Simulation summary

W(110) (clean surface), reaction ZrCp(NMe2)3 → C11H22N3Zr* + H* (by C-H scission; ZrCp(NMe2)3 = (cyclopentadienyl)tris(dimethylamido)zirconium) at a full inhibitor layer of butanethiol (bound by BuSH → C4H9S* + ½ H2; 6.1 per nm²), less one molecule per cell,, 1.48 nm² cell, gas at 10 Pa; transition-state theory on rev-vdW-DF2//r2SCAN+rVV10 (remark: not checked against measurements; from a constrained structure, not a true saddle; the final products' energy is unknown; the reference layer relaxed to a lower form; with estimated vibrations); log10 of the net turnover frequency in s⁻¹ at 150 °C, neglecting competing reactions: -62.2; log10 of the net turnover frequency in s⁻¹ at 250 °C, neglecting competing reactions: -51.7; log10 of the net turnover frequency in s⁻¹ at 350 °C, neglecting competing reactions: -44.5